1. AgBaCuZn [R3m, no. 160]: SevenNet-l3i5 (machine-learned potential) elastic constant C44 8.97 GPa, Poisson's ratio (Hill average) 0.362, longitudinal speed of sound in a polycrystal 3.148 km/s, transverse speed of sound in a polycrystal 1.466 km/s, elastic Debye temperature 167.9 K
2. Cs2SeN2 [R-3m]: MACE-MPA-0 (machine-learned potential) (remark: doubtful: it relaxed to a cell whose proportions differ from the given one's by over 8%) elastic constant C44 4.71 GPa, Poisson's ratio (Hill average) 0.353, longitudinal speed of sound in a polycrystal 2.396 km/s, transverse speed of sound in a polycrystal 1.141 km/s, elastic Debye temperature 118.2 K
3. CdScSbTe [R3m]: PET-OMat-S (machine-learned potential) elastic constant C44 5.41 GPa, Poisson's ratio (Hill average) 0.420, longitudinal speed of sound in a polycrystal 3.125 km/s, transverse speed of sound in a polycrystal 1.158 km/s, elastic Debye temperature 118.2 K
4. HgS<sub>2</sub>Te<sub>2</sub>Zn<sub>3</sub> [P3m1, no. 156]: PBEsol elastic constant C44 15.46 GPa, Poisson's ratio (Hill average) 0.342, longitudinal speed of sound in a polycrystal 3.672 km/s, transverse speed of sound in a polycrystal 1.801 km/s, elastic Debye temperature 206.2 K
5. PdRuSi [F-43m, no. 216]: PBEsol elastic constant C44 42.58 GPa, Poisson's ratio (Hill average) 0.356, longitudinal speed of sound in a polycrystal 5.852 km/s, transverse speed of sound in a polycrystal 2.764 km/s, elastic Debye temperature 378.7 K
6. Si<sub>7</sub>Sn<sub>3</sub> [I-4m2, no. 119]: SevenNet-l3i5 (machine-learned potential) elastic constant C44 26.55 GPa, Poisson's ratio (Hill average) 0.325, Vickers hardness (empirical estimate) 4.057 GPa, longitudinal speed of sound in a polycrystal 5.263 km/s, transverse speed of sound in a polycrystal 2.679 km/s, elastic Debye temperature 307.7 K
7. GaMoNi [I4mm, no. 107]: MACE-MPA-0 (machine-learned potential) elastic constant C44 90.31 GPa, Poisson's ratio (Hill average) 0.355, longitudinal speed of sound in a polycrystal 5.262 km/s, transverse speed of sound in a polycrystal 2.495 km/s, elastic Debye temperature 351.0 K
8. I<sub>2</sub>K<sub>6</sub>OS [Fm-3m, no. 225]: PBEsol elastic constant C44 5.83 GPa, Poisson's ratio (Hill average) 0.274, longitudinal speed of sound in a polycrystal 3.373 km/s, transverse speed of sound in a polycrystal 1.882 km/s, elastic Debye temperature 191.2 K